DFT results

Within HSE06, W interstitial impurity inside a free-standing trigonal-prismatic (2H) WS$_{2}$ monolayer (remark: a further charge may be stable) is found to have a preferred charge state when the Fermi level lies at the middle of the band gap of 0.00 e, a highest thermodynamically stable charge state of 1 e and a lowest thermodynamically stable charge state of 0.00 e.
Within HSE06, Ti interstitial impurity inside a free-standing trigonal-prismatic (2H) MoS$_{2}$ monolayer is found to have a preferred charge state when the Fermi level lies at the middle of the band gap of 0.00 e, a highest thermodynamically stable charge state of 1 e and a lowest thermodynamically stable charge state of -1 e.
Within dielectric-dependent range-separated hybrid r²SCAN, O on Se's site beside O on Se's site in the same plane in free-standing monolayer 2H-WSe2 is found to have a preferred charge state when the Fermi level lies at the middle of the band gap of 0.00 e and a single stable charge state of 0.00 e.